Calculations on Mg14ZnNiO16 (space group P4/mmm) with r²SCAN+U yield an abs(C$_Q$) for Ni of 1.14 MHz and a position of the highest-frequency peak in the nickel NQR spectrum of 0.571 MHz.
Calculations on ordered Hf$_{0.5}$Ti$_{1.5}$Zn (space group P4/mmm) with DFT (r2SCAN) yield an abs(C$_Q$) for Zn of 6.73 MHz and a position of the highest-frequency peak in the zinc NQR spectrum of 2.02 MHz.
With DFT (r2SCAN), we obtain for HfCu$_2$ (space group I4/mmm) an abs(C$_Q$) for Cu of 15.6 MHz and a position of the highest-frequency peak in the copper NQR spectrum of 7.78 MHz.
Calculations on NiZrSnSe$_3$ (space group Cmcm) with r²SCAN+rVV10 yield an abs(C$_Q$) for Zr of 19.5 MHz, a position of the highest-frequency peak in the zirconium NQR spectrum of 5.78 MHz, an electric field gradient (EFG) V$_{zz}$ at tin nuclei of -18.5 ×10²¹ V/m² and a quadrupole asymmetry parameter for tin of 0.98.
With r²SCAN+U, we obtain for PbFe(BO$_3$)$_2$ (space group R$\bar{3}$) an abs(C$_Q$) for B of 2.66 MHz, a position of the highest-frequency peak in the boron NQR spectrum of 1.33 MHz, an electric field gradient (EFG) V$_{zz}$ at oxygen nuclei of -7.44 ×10²¹ V/m², a quadrupole asymmetry parameter for oxygen of 0.13, an abs(C$_Q$) for O of 4.61 MHz and a position of the highest-frequency peak in the oxygen NQR spectrum of 1.38 MHz.
With DFT (r2SCAN), we obtain for MoMnCo$_2$ (space group P4/mmm) an abs(C$_Q$) for Mn of 3.22 MHz, a position of the highest-frequency peak in the manganese NQR spectrum of 0.966 MHz, an electric field gradient (EFG) V$_{zz}$ at cobalt nuclei of 1.31 ×10²¹ V/m², a quadrupole asymmetry parameter for cobalt of 0.32, an abs(C$_Q$) for Co of 13.3 MHz and a position of the highest-frequency peak in the cobalt NQR spectrum of 2.83 MHz.
Calculations on Ca2Pd5Bi (space group I4mm) with DFT (r2SCAN) yield an abs(C$_Q$) for Bi of 301 MHz and a position of the highest-frequency peak in the bismuth NQR spectrum of 50.2 MHz.
Calculations on CsCuAmS3 (space group Cmcm) with r²SCAN+rVV10 yield an abs(C$_Q$) for Cu of 3.01 MHz and a position of the highest-frequency peak in the copper NQR spectrum of 1.60 MHz.